Calculated properties

orthorhombic Hf0.5Zr0.5O2 between TiN(111) electrodes with 5.6 more O per nm², Zr atom (bonded to 7 O at 2.00 to 2.53 Å and 1 N at 2.39 Å; bonded to the added N; 2.8 Å into the orthorhombic Hf0.5Zr0.5O2 from the electrode's outer plane that the polarization points away from) at interstitial N (1.4 Å outside the electrode's outer plane that the polarization points away from) in a stack | LAK ΔSCF on r²SCAN geometries (remark: atoms' shifts narrowly missed their lab check; one small model of the interface; the oxide has a head-to-head domain wall; includes a wider rearrangement of the stack; atoms move off their sites; without the defect, a final state screened by an electron from the metal, up to 1 eV under the poorly screened one; a final state screened by an electron from the metal, up to 1 eV under the poorly screened one) | Zr 3d core-level shift relative to the same atom in the defect-free structure -0.35 eV
clean c-TaN(100) with a distorted structure, O atom (bonded to C and Ti, and to Ta of the surface; one of 4 alike) of intact adsorbed Ti(OiPr)4, areal coverage of 0.65 per square nanometer | r²SCAN+rVV10 (remark: the thin slab distorts; the surface is metastable, as it has a lower form) | bonded O–C distance 1.43 Å | bonded O–Ti distance 2.09 Å | adsorbate–surface O–Ta bond length 2.12 Å | perpendicular height above the outermost heavy atom of the adsorbate-free substrate 1.5 Å
amorphous In-Ga-Zn oxide (In:Ga:Zn = 3:2:1), O atom (neighbours Ga at 1.89 Å (which has 4 O), In at 2.06 Å (5 O), In at 2.16 Å (6 O)), defect-free, quenched sample 8 | LAK ΔSCF on r²SCAN geometries (remark: not checked against measurements; a learned potential made the glass) | O 1s chemical shift in binding energy, referenced to the average of all O sites in the defect-free film 0.25 eV
water-solvated [Hf(C$_{5}$H$_{9}$NO$_{2}$)(OH)$_{4}$(H$_{2}$O)] complex, octahedral, singlet, ligand bound by 1 carboxyl O, protonated at amine N; ligand, in any protonation state: L-prolinate | B3LYP-D4/C-PCM with no outer waters | d(Hf–O_carboxyl) 2.277 Å | length of the shortest Hf–OH bond 2.034 Å | maximum Hf–OH bond distance 2.047 Å | Hf–OH2 bond length 2.370 Å
amorphous Ga-Zn oxide (Ga:Zn = 1:1), Ga atom (bonded to 4 O; 3.26 Å from the defect) at an O vacancy (charge 0; the missing O was bonded to 4 Zn; nearest metals Zn at 1.8 Å, Zn at 1.8 Å, Zn at 1.9 Å, Zn at 3.0 Å and Ga at 3.3 Å) | HSE06 on r²SCAN geometries (remark: such values missed their lab check; a learned potential made the glass) | ⁷¹Ga quadrupolar coupling constant C_Q -10.4 MHz
H-free amorphous silicon oxycarbide with 9 at.% C (Si$_{42}$C$_{10}$O$_{64}$ model), reaction Si-C + HCl → Si-Cl + H-C of one molecule with one Si-C bond, at one 1.97 Å Si–C bond selected for a low transition-state energy, attacked Si coordinated by 2 O and 2 C, leaving C by 4 Si at 84°, 104° and 129° to that bond | PBE0-D3(BJ) on r²SCAN+rVV10 geometries (remark: the glass is a bond-switching model) | theoretical E$_{g}$ (Γ point, unreacted cell without the molecule) 6.84 eV | theoretical band gap E$_{g}$ of the simulation cell (Γ point, pre-reactive complex) 6.82 eV | theoretical Γ-point band gap of the cell at the transition state 6.09 eV | theoretical cell bandgap at the Γ point after the reaction 6.71 eV
Si(001)(2×1)-H, band of the bend of SiH bonded to three Si (2 modes per cell) at the reacting site before the step H* + H* → H2(g) (at neighbouring atoms of two dimers in one row (Si-H and Sn-H)), cell area 2.4 nm² | r²SCAN+rVV10 (remark: not checked against measurements) | infrared intensity I$_{⊥}$ (per cell, field perpendicular to the surface plane) 0.2 km/mol
amorphous Al2O3 on amorphous InGaZnO4, Ga atom (bonded to 3 O at 1.80 to 1.94 Å and 1 N at 1.85 Å; bonded to the added N; 0.7 Å into the amorphous InGaZnO4 from the interface) at an O vacancy with 2 N in place of 2 O beside it (charge +2; 0.8 Å into the amorphous InGaZnO4 from the interface) in a stack | HSE06 ΔSCF (remark: atoms' shifts narrowly missed their lab check; one small model of the interface; includes a wider rearrangement of the stack) | Ga 2p core-electron binding energy shift (ΔCEBE), zeroed at the interior average of the amorphous InGaZnO$_{4}$ film without the defect 0.00 eV
4H-SiC, Si vacancy defect complexed with antisite C on the Si sublattice ($\mathrm{Vac_{Si}}$–$\mathrm{C_{Si}}$), at the h site of Si and the k site of Si, spin moment 2 μB in charge state -2 and 1 μB in charge state -3 | r²SCAN + one-dimensional multiphonon theory with HSE06 coupling (remark: the spin is unsure; such values missed their lab check badly, and real capture can be far faster) | direct multiphonon electron capture cross-section at room temperature, charge state -2 9.8e-21 cm²
gaseous W(C2H4)(CO)4, name: tetracarbonyl(ethylene)tungsten | G0W0@ωB97X-D3(BJ)//ωB97X-D3(BJ) (remark: not checked against measurements) | electron binding energy of occupied level 7, numbered downward from the highest with degenerate levels taken together 14.5 eV | electron binding energy of occupied level 8, numbered downward from the highest with degenerate levels taken together 14.6 eV | electron binding energy of occupied level 9, numbered downward from the highest with degenerate levels taken together 15.1 eV | electron binding energy of occupied level 10, numbered downward from the highest with degenerate levels taken together 15.2 eV | electron binding energy of occupied level 11, numbered downward from the highest with degenerate levels taken together 15.8 eV | electron binding energy of occupied level 12, numbered downward from the highest with degenerate levels taken together 15.9 eV
TaAl$_{3}$ intermetallic (I4/mmm, #139), D0_22, uniaxial-strain loading perpendicular to (110), no lateral relaxation | r²SCAN | stored elastic energy at 18% elongation 316.2 meV per atom | stored elastic energy at 21% elongation 396.5 meV per atom | stored elastic energy at 24% elongation 476.7 meV per atom | stored elastic energy at 27% elongation 555.1 meV per atom
CHOH adsorbed on the Mo(321) surface precovered with 7.2 × 10^14 Cl atoms/cm², surface cell area 1.11 nm² | optB88-vdW//rev-vdW-DF2 (remark: the same calculation in rev-vdW-DF2 missed its lab check on clean surfaces) | reaction energy to form it from the gases CH$_{4}$, H$_{2}$O and H$_{2}$ 1.29 eV | adsorption energy relative to that on the clean surface (positive = destabilized) 0.36 eV
ScCl$_{3}$ adsorbate on a Sc/Si-terminated ScSi(010) slab (bulk axes c < a < b) | optB88-vdW//rev-vdW-DF2 (remark: the same calculation in rev-vdW-DF2 missed its lab check) | adsorption energy E$_{ads}$ (negative = bound) -4.13 eV | reaction energy of formation from solid scandium, gaseous HCl and gaseous H$_{2}$ -8.65 eV
cleavage of WBr₅* into WBr₄* + Br* on a tetragonal WSi₂(112) slab terminated by Si and pre-covered by 3.2 N(CH₃)₂ per nm², surface cell area 1.24 nm² | RPBE//rev-vdW-DF2 (remark: the barrier may be too high, as the path starts above the reactants' lowest state; the surface itself rearranges; the layer rearranges into a higher form than its reference, and a lower one may exist) | transition-state energy referenced to the vapour-phase reactant 2.23 eV | ΔE$_{TS}$ relative to the clean surface (gas-phase reference for both) 4.00 eV
Ti5Si3 (P63/mcm), Ar migration by the interstitial mechanism | r²SCAN (remark: not checked against measurements) | migration barrier for 3D diffusion without ZPE correction 6.01 eV | activation barrier for 3D migration including zero-point vibrational energy 6.01 eV
surface SiH$_{3}$CH$_{3}$ splitting into CH$_{3}$ and SiH$_{3}$, all adsorbed, on Co/Si-terminated CoSi(100) precovered with 1.9 C5H5 (Cp) per nm², surface cell area 1.56 nm² | r²SCAN+rVV10//rev-vdW-DF2 (remark: the same calculation in rev-vdW-DF2 missed its lab check on clean surfaces' barriers; the clean surface was searched harder than the layer; the slab's lower magnetic state isn't used; the clean surface's cell may differ in width; the clean surface's value is doubtful) | ΔE$_{TS}$ relative to the clean surface (gas-phase reference for both) 0.18 eV